amorphous InGaZnO4 generated with a cooling rate of 270 K/ps, O atom (bonded to 1 In, 1 Ga and 2 Zn; 3.17 Å from the defect) at an O vacancy (charge +2; the missing O was bonded to 2 In and 1 Zn; nearest metals Zn at 2.0 Å, In at 2.5 Å, In at 2.6 Å, Zn at 2.8 Å and Zn at 3.0 Å); r2SCAN (remark: such values missed their lab check; a learned potential made the glass; includes a lasting rearrangement of the glass; the sign means little, as η is near 1); ¹⁷O quadrupolar coupling constant C_Q: -2.26 MHz; EFG asymmetry parameter η: 0.92